Simulation summary

## Hf₂TiC₃ (P-3m1, trigonal)
PBE results
volume: 11.8 Å³ per atom

## YTl₂GaSe₄ (P2/m, monoclinic)
PBEsol results
volume: 26.0 Å³ per atom